With LDA, we obtain for ordered In0.5Ga0.5Al2Bi2P [Cm, No. 8] a computed bandgap energy of 0.0 eV.
Experiment gives unstrained Sr2FeNbO6 (cubic double perovskite, Fm-3m) a band gap of 2.06 eV. With HISS, we obtain for Sr2FeNbO6 [C2/m, No. 12] (under uniaxial strain of +2.4% in the [010] direction, other dimensions fixed) (remark: not the ground state) a computed bandgap energy of 3.7 eV.
Calculations on In4Al2NAs5 [P3m1, No. 156] (-2% isotropic strain within the (0001) plane) with PBE0 (remark: doubtful: the run may have ended in a false, metastable or unconverged electronic or spin state) yield a computed bandgap energy of 0.6 eV.
Calculations on Hf4SnS7Se3 [P3m1] (+2.4% uniaxial strain along [11-20], other dimensions held) with HSE06+D3 yield a computed bandgap energy of 1.3 eV.
With MS-PBEl, we obtain for Ta7Ge [Pm-3] (on the lattice of V7Ge) a computed bandgap energy of 0.0 eV.
With HSE12s, we obtain for MnNi5 [P-62m, No. 189] a computed bandgap energy of 0.0 eV.
With DD-RSH-CAM, we obtain for GaAlSe3 [Cmc2_1, No. 36] a computed bandgap energy of 2.1 eV.
With HSE06, we obtain for Ca2ScNbO6 [Fm-3m] (remark: doubtful: two programs disagree under PBEsol) a computed bandgap energy of 4.3 eV.
Calculations on Cd5Cu [P4/mmm, No. 123] with LDA yield a computed bandgap energy of 0.0 eV.
With HSE06+D3(BJ), we obtain for C2N2Te3 [Pnma, No. 62] a computed bandgap energy of 2.3 eV.
With PBE0, we obtain for ordered Cd0.75Zn0.25S0.5Te0.5 [Pmm2, No. 25] a computed bandgap energy of 2.2 eV.
Calculations on WTiIr2O8 [Cmm2, No. 35] with PBEsol yield a computed bandgap energy of 0.5 eV.